Calculated properties

At the DFT-r2SCAN level, an O atom (bonded to 1 In and 3 Zn; 3.43 Å from the defect) at interstitial H (charge -1; as a hydroxyl; nearest metals Zn at 2.4 Å, Ga at 2.4 Å, Zn at 2.6 Å, Ga at 2.9 Å and Zn at 3.2 Å) in amorphous In-Ga-Zn-O (In:Ga:Zn = 1:3:6) (remark: such values missed their lab check; a learned potential made the glass; it may ionize in a larger cell; metals trap two of the electrons, and in HSE06 such forms are almost never as stable as charge +1) shows a NQCC C_Q for ¹⁷O of 1.96 MHz and an asymmetry ηQ of the quadrupole coupling tensor of 0.40.
At the rev-vdW-DF2 level, the reaction CH2CH(CH2)O* + O* → CH2CH(CH)O* + OH* on Rh(211) (remark: not checked against measurements) shows a ΔE_rxn (species adsorbed separately) of -0.51 eV.
At the LAK on r2SCAN geometries level, a Zn atom (bonded to 4 O at 1.90 to 2.12 Å) in amorphous In-Ga-Zn-O (In:Ga:Zn = 2:1:2) (defect-free, quenched sample 2) (remark: such values missed their lab check; a learned potential made the glass) shows a nuclear quadrupole coupling constant C_Q of ⁶⁷Zn of -26.6 MHz.
According to rev-vdW-DF2//r2SCAN+rVV10, the reaction HBr(g) → HBr(surface, split or whole) on rearranged form of bare monoclinic HfO2(001), after adsorbing 8.5 HBr per nm² (1.05 nm² cell) (remark: not checked against measurements; a rebuilt layer, which a real surface needn't reach) has an average reaction energy from zero to this coverage of -1.23 eV and a ΔEr averaged over the coverage interval starting at 5.7 nm⁻² and ending at this coverage of -0.63 eV.
According to rev-vdW-DF2, the reaction SiBrN(CH3)2* → N(CH3)2* + SiBr* on Si-terminated TaSi2(10-12) (remark: this method missed its lab check) has an activation energy from the adsorbed reactant of 0.43 eV.
According to r2SCAN ΔSCF on r2SCAN+rVV10 geometries, a Xe atom (bonded to Ru of the surface) of reacted XeF2 (split into Xe (on Ru) and 2 × F (on Ru)) on clean Ru(0001) (coverage 0.99 per nm²) (remark: its lab check passed, but had no case like this; other products may be lower) has a binding energy of the Xe 3d5/2 photoemission line (zero at the Fermi level, calibrated using one measured line) of 670.13 eV.
At the r2SCAN on HSE06 geometries level, the Cu_Zn–Va_O center in wurtzite zinc monoxide (charge +2, spin 1/2, about Cs symmetry, nucleus: O with 1 Cu at 1.85 Å and 3 Zn at 1.97 to 2.02 Å, 1.85 Å from the atom with the most spin, mean of 2 alike) shows an oxygen-17 quadrupole coupling constant (QCC) of -1.46 MHz and a ∫(ρ↑ − ρ↓) dV over the atom's Voronoi cell of 0.089 electrons.
At the rev-vdW-DF2 on r2SCAN+rVV10 geometries level, the reaction Si-C + H2 → Si-H + H-C of one molecule with one Si-C bond in silicon oxycarbide (amorphous, 9 at% C, 0 at% H, model formula Si42C10O64) (at one 2.05 Å bond picked for a low transition state, with the attacked Si bonded to 2 O and 2 C, and the leaving C to 4 Si at angles of 100°, 101° and 113° to the bond) (remark: the same calculation in r2SCAN+rVV10 missed its lab check on reaction energies; the glass is a bond-switching model) shows a ΔE_rxn (vs. free molecule + empty glass, negative = favourable) of -0.01 eV.
At the PBE0-D3(BJ)//ωB97X-D3(BJ) level, the gas-phase dissociative electron attachment e⁻ + CH2=NH → H2CN⁻ + H (parent molecule: methanimine) (remark: not checked against measurements) shows a thermochemical threshold at 0 K of 3.17 eV.
According to CCSD(T)//PBE0-D3(BJ), gaseous MoO2I2 (10 Pa in 100 Pa of N2) (remark: not checked against measurements) has an equilibrium monomer fraction at 100 °C (log10, fraction of formula units) of 0.0, an equilibrium monomer fraction at 200 °C (log10, fraction of formula units) of 0.0, an equilibrium monomer fraction at 300 °C (log10, fraction of formula units) of 0.0 and an equilibrium monomer fraction at 400 °C (log10, fraction of formula units) of 0.0.
According to ωB97M(2)//PBE0-D3(BJ), the gas-phase reaction AsMe3 + NH3 → AsMe2(NH2) + CH4 (remark: not checked against measurements) has a reaction enthalpy at 298 K of -8.4 kJ/mol.
According to PBE0-D3(BJ) on r2SCAN+rVV10 geometries, the reaction Al-O + HBr → Al-Br + H-O of one molecule with one Al-O bond in amorphous Al2O3 (at one 1.72 Å bond picked for a low product, with the attacked Al bonded to 4 O, and the leaving O to 3 Al at angles of 127° and 148° to the bond) (remark: a learned potential made the glass) has a theoretical supercell bandgap at the Γ point prior to insertion of the molecule of 6.23 eV.
According to r2SCAN+rVV10, H2O adsorbed on the clean Ti(0001) surface (coverage 0.84 per nm², intact) (remark: the slab's magnetism is unchecked; the slab's magnetism is probably much exaggerated; at best metastable, as a reacted form is lower in r2SCAN+rVV10) has an adsorption-induced work function change of -0.46 eV and an absolute value of the Hirshfeld magnetic moment on the adsorbate of 0.17 μB.
According to DFT (LDA), t-phase HfO2 (space group P42/nmc) with 6.25 cation% La and 6.25 cation% Nb (stress-free, one quasi-random Hf28La2Nb2O64 cell) (remark: not checked against measurements; the tetragonal cell is distorted, and is tetragonal only on average) has a smallest of the three pseudocubic lattice parameters of 5.034 Å, an intermediate pseudo-cubic cell parameter of 5.059 Å and a longest cell edge in the pseudocubic setting of 5.124 Å.
According to PBEsol ΔSCF on r2SCAN geometries, an Ir_In center in bixbyite indium sesquioxide (charge 0, on the In site with 6 O at 2.18 Å, atom: In with 6 O at 2.14 to 2.22 Å, 3.3 Å from the defect) (remark: such values missed their lab check, which had only other elements) has an In 3d BE shift referenced to the same crystallographic site in the pristine host of -0.15 eV and an In 3d core-level binding energy shift relative to the average over In sites in the perfect crystal of -0.14 eV.
At the rev-vdW-DF2 level, Mo((CH3)3CN)2(N(CH3)2)2 adsorbed on Mo(110) precovered with 2.3 (CH3)3CN per nm² (1.75 nm² cell) shows a q_ads (Bader) of -1.17 e, a work function change upon adsorption, ΔΦ of -0.52 eV and a highest harmonic wavenumber of the adsorbate of 3079 cm-1.
According to ωB97M-V without VV10//ωB97X-D3(BJ), gaseous WMe5 (name: pentamethyltungsten) (remark: not checked against measurements) has a static electronic polarizability (αxx + αyy + αzz)/3 of 17.3 Å^3.
At the DFT-r2SCAN level, the pair of off-center substitutional O atoms on Ir sites in cubic iridium (Ir) [Fm-3m] (108-site supercell, 5.82 Å apart, on lattice sites 4.72 Å apart, sharing no host neighbours, each O beside 3 Ir) shows a longest of the 2 different O off-centering distances d_off of 1.13 Å.
According to B2GP-PLYP-D3(BJ)//ωB97X-D3(BJ), the gas-phase DEA pathway from CH3CCl3 to the fragment anion CH3⁻ and its neutral counterpart CCl3 (parent molecule: 1,1,1-trichloroethane) (remark: not checked against measurements) has a thermochemical threshold at 0 K of 3.62 eV.
According to DFT (LDA), rutile TiO2 with 2 Nd for Ti and 1 O vacancy in 12 formula units (lowest arrangement found, stress-free, space group P1, the ideal rutile cell's axes a ≤ b) (remark: not checked against measurements; the rutile cell is partly reconstructed; the rutile cell can't hold a distortion that may lower it) has a lattice parameter along the a axis of 4.473 Å, a lattice parameter b of 4.618 Å, a c of 3.112 Å, a V_cell/Z of 31.97 Å^3 and a largest absolute difference between a cell angle and 90° of 4.3 degrees.
According to r2SCAN+rVV10 with HSE06 band edges, vanadium (V, which isn't a vacancy) on Cd's site in zinc-blende CdTe [F-43m] (remark: this method missed its lab check on levels) has a zero-phonon line for hole capture in charge state 0 of 0.88 eV, an E_rel (h⁺ capture at q = 0) of 0.25 eV, an average phonon energy ⟨ħω⟩ for hole trapping at a defect of charge 0 of 15 meV, a HR factor S, lower limit (h⁺ capture, charge state 0) of 16.8, a classical hole capture barrier (q = 0) of 0.39 eV and a full width at half maximum of the emission band at 300 K for hole capture at charge 0 of 0.27 eV.
According to r2SCAN on HSE06 geometries, C on O's site next to a vacancy of O in monoclinic ZrO2 [P21/c] (charge -1, spin 1/2, on the O site with 4 Zr at a mean 2.21 Å and the O site with 3 Zr at a mean 2.09 Å, about C1 symmetry, nucleus: Zr with 6 O at 2.04 to 2.28 Å, with the most spin) (remark: hardly checked against measurements for such a metal; much of the isotropic part may be the PAW potential's error; the isotropic part is numerically unsure by about 3 MHz; the orbital term is left out, and may be large; the isotropic part lacks core polarization; in a test radical the isotropic part was over 25% off the all-electron value) has an isotropic ⁹¹Zr HFCC of -96.1 MHz.
At the RPBE//r2SCAN+rVV10 level, an inhibitor layer of CF3C2H4SH (bound by CF3C2H4SH → C3H4SF3* + ½ H2) on clean W(110) (1.48 nm² cell) (remark: r2SCAN+rVV10 missed its lab check on layers' densities and losses; its electronic state is in doubt) shows a reaction energy per additional molecule on increasing the coverage from 4 to 4.7 nm⁻² of -1.14 eV, a reaction energy per additional molecule on increasing the coverage from 4.7 to 5.4 nm⁻² of 1.10 eV, a reaction energy per additional molecule on increasing the coverage from 5.4 to 6.1 nm⁻² of 0.72 eV and a reaction energy per additional molecule on increasing the coverage from 6.1 to 6.7 nm⁻² of 7.25 eV.
At the ωB97M-V//ωB97X-D3(BJ) level, dissociative ionization of gaseous TiF(OH) into Ti(OH) + F⁺ + 2 e⁻ by electron impact (remark: not checked against measurements; a ground state's spin is unsure) shows a thermochemical threshold at 0 K of 24.00 eV.
According to DFT-HSE06, the Sn_Si–Va_O center in α-quartz silicon(IV) oxide [P3221] (net spin 0 μB at charge +2 and 1 μB at charge +1) (remark: it has rearranged away from the named sites; one charge is never the lowest (negative U); an unsure charge correction; one vibration describes it poorly; such barriers missed their lab check, and real ones can be far lower) has an Eb,p (classical, CC diagram, q = +1 before capture) of 0.00 eV and a non-radiative hole-capture barrier by Marcus theory, starting from charge state +1 of 0.02 eV.
According to LAK on r2SCAN geometries, InGaZnO4 (R3m) with Nb on 11.1% of the Ga sites (1.4×10²¹ cm⁻³) (crystal with Ga and Zn in separate layers, periodic array of neutral dopants, at the undoped r2SCAN lattice, site symmetry m, no spin-orbit coupling) (remark: not checked against measurements; another form is close in energy, and other methods may prefer it) has an EF − EC (undoped host with the same number of electrons in jellium) of 1.312 eV.
According to DD-PBE0 on HSE06 geometries, a C_i center in w-aluminium nitride (charge +1, spin 1/2, about Cs symmetry, nucleus: C with 1 N at 1.24 Å and 2 Al at 1.95 to 1.96 Å, part of the defect, 1.24 Å from the atom with the most spin) has an A_iso(¹³C) of -18.4 MHz, a dipolar ¹³C hyperfine coupling constant T (A∥ = a_iso + 2T) of 33.9 MHz and a ∫(ρ↑ − ρ↓) dV over the atom's Voronoi cell of 0.272 electrons.
According to DFT-r2SCAN, a Ru_C center in 3C-carborundum has a shortest Ru–Si bond length, q = +2 of 2.19 Å and an off-center distance of the Ru dopant, charge state +2 of 0.91 Å.
According to HSE06 on r2SCAN geometries, a Zn atom (bonded to 3 O and 1 H; to 4 O without the defect; 1.77 Å from the defect) at an O vacancy holding two H (charge 0; as two H on metals; the missing O was bonded to 2 Ga and 1 Zn; nearest metals Ga at 1.7 Å, Zn at 1.9 Å, Ga at 2.9 Å, Zn at 3.4 Å and Zn at 3.6 Å) in amorphous Ga-Zn-O with Ga:Zn = 1:5 (remark: such values missed their lab check; a learned potential made the glass; includes a lasting rearrangement of the glass) has a nuclear quadrupole coupling constant C_Q of ⁶⁷Zn of 25.1 MHz.
At the DFT-PBEsol level, the band of the Si-N stretch of NH2 bonded to Hf and Si (mixed with the motion of the slab's own bonds; one mode per cell) at the reacting site after the step N-H* + Hf(NMe2)4 → N-Hf(NMe2)3* + HNMe2 on β-Si3N4(0001) functionalized with NH2 at 6.0/nm² and NH at 6.0/nm² (1.5 nm² cell) (remark: such values missed their lab check in r2SCAN+rVV10; the product may have lower forms) shows a harmonic frequency of 775 cm-1.
At the DFT-r2SCAN level, a Zn atom (bonded to 4 O at 1.88 to 2.06 Å) in amorphous In-Ga-Zn oxide (In:Ga:Zn = 1:1:2) (defect-free, quenched sample 1) (remark: such values missed their lab check; a learned potential made the glass) shows a nuclear quadrupole coupling constant C_Q of ⁶⁷Zn of 23.5 MHz and an asymmetry ηQ of the quadrupole coupling tensor of 0.80.
According to harmonic transition-state theory on r2SCAN+rVV10//rev-vdW-DF2, the reaction CoCp2* + H* → Co(Cp)* + CpH* on Al/Co-terminated CoAl(110) (remark: the same calculation in rev-vdW-DF2 missed its lab check on barriers; the program warned about an electronic state; the energy of spin polarization is rev-vdW-DF2's; may be too high, as its change with spin is borrowed; the path may rise further; a lower path, on which other bonds change too, may exist; only an estimate, as no saddle converged; the slab's lower magnetic state isn't used) has a log10 of the forward rate constant in site⁻¹ s⁻¹ at 200 °C and unit coverages of -5.8, a log10 of the forward rate constant in site⁻¹ s⁻¹ at 300 °C and unit coverages of -2.5 and a log10 of the forward rate constant in site⁻¹ s⁻¹ at 400 °C and unit coverages of -0.2.